Within HSE06, InSBr (#11) is found to have a calculated VBM–CBM gap of 2.66 eV.
BaCo2Si2 (#139) was studied in PBE, where its calculated VBM–CBM gap equals 0.00 eV.
TlCuBeSe2 (#26) was studied in HSE06, where its calculated VBM–CBM gap equals 1.60 eV.
Within HSE06, RbAs4O6I (#191) is found to have a calculated VBM–CBM gap of 3.63 eV.
SrSn2Br6 (C2/m) was studied in rev-vdW-DF2, where its calculated VBM–CBM gap equals 2.62 eV.
monoclinic Y2O3 (#12) was studied in r2SCAN, where its calculated VBM–CBM gap equals 4.59 eV. As measured, Y2O3 (Ia-3) has a band gap of 5.6 eV (approximate value).
Within DD-r²SCANH with spin-orbit coupling, ordered Hg0.5Zn0.5O (#166) is found to have a calculated VBM–CBM gap of 2.51 eV.
Within r2SCAN, BaSrSb (I4/mmm) is found to have a calculated VBM–CBM gap of 0.00 eV.
Within HSE06, CaTiBr6 (#146) is found to have a calculated VBM–CBM gap of 2.61 eV.
SnBO3 (#148) was studied in HSE06, where its calculated VBM–CBM gap equals 3.99 eV.
h-BN was studied in DD-r²SCANH, where its calculated VBM–CBM gap equals 6.73 eV. Experiment gives BN (P63/mmc) a band gap of 5.8 eV (hexagonal, direct).
Mg3TeO6 (R3) was studied in HSE06, where its calculated VBM–CBM gap equals 5.12 eV.
Within DD-r²SCANH with spin-orbit coupling, ordered Sr0.75Ca1.25HfO4 (#5) is found to have a calculated VBM–CBM gap of 6.87 eV.
LiZnSbS4 (I-4) was studied in r²SCAN+rVV10, where its calculated VBM–CBM gap equals 2.22 eV.
Within DD-r²SCANH, Ca2Al6O11 (P42/mnm) is found to have a calculated VBM–CBM gap of 8.30 eV.
BaInGeH (P-3m1) was studied in HSE06, where its calculated VBM–CBM gap equals 0.62 eV.